1. MgLaYAl (#216), Ba_La defect, substituted fraction x = 1/8: DFT (PBEsol) density of states N(E) averaged over approximately EF ± 0.4 eV 0.720 states/eV per atom
2. CaCu2As2(11-20) (#164), 8.0 Å thick layer: TASK calculated band gap 0.00 eV
3. H-type La2Si2O7 (P-1), In substituting for La (site 1 of 4), 1 in 8: DFT (PBEsol) substitution energy E_sub 6.46 eV
4. NiCu2Sn4(010) (#12), 6.2 Å thick layer: HSE06 hybrid DFT density of states N(E) averaged over approximately EF ± 0.2 eV 0.402 states/eV per atom
5. NbWSSe3 (#31): rVV10 calculated band gap 0.00 eV
6. BaIrPtO6 (P312), neutral Ba interstitial, 27-atom cell, from the pure elements: DFT (PBEsol) (remark: doubtful) formation energy E_f -3.33 eV
7. Sc4ZrN5 (#71): HSE06 hybrid DFT (remark: doubtful: it includes the strain energy of another functional's geometry) enthalpy of formation -2.08 eV per atom
8. CaPtAs (#187), Pt_As^{0} defect, cell size N_atoms = 24: sX-LDA density of states N(E) averaged over approximately EF ± 0.4 eV 0.337 states/eV per atom